Crystal; Theory; Remark; Reaction energy for separately adsorbed reactants and products [eV]
the reaction SiF3* → SiF2* + F* on Mo/Si-terminated tetragonal MoSi2(110); r2SCAN+rVV10//rev-vdW-DF2; not checked against measurements; 0.75